Computed values

| crystal | space group | case | theory | result |
|---|---|---|---|---|
| CaTh2Sc | Pmmn | - | r2SCAN meta-GGA | density 7.03 g/cm^3; ΔE vs. competing phases 56 meV/atom; crystal binding energy relative to isolated atoms 4.44 eV per atom; Fermi-level density of states 1.31 per eV per atom |
| Cs2Mg2Be3F12 | P2_13 | - | r2SCAN meta-GGA | net magnetic moment μ 0.00 μB per atom |
| Cu7PtO6 | C2/m | - | r2SCAN+U | enthalpy of formation -0.66 eV per atom |
| FeSnSe3 | C222 | - | HSE06+D3 | volume 25.9 A^3/atom |
| Ta6Pt | R-3m | - | r2SCAN meta-GGA | volume 17.4 A^3/atom |
| WRh | Pmma | - | r2SCAN meta-GGA | net magnetic moment μ 0.00 μB per atom |
| Mg12Cd2Zn4Ni3O21 | Cm | - | r2SCAN+U | shear elastic modulus 100 GPa; E-modulus 251 GPa |
| Pd2CdPb | Fm-3m | (211) facet | r2SCAN+rVV10 | work function φ 4.34 eV |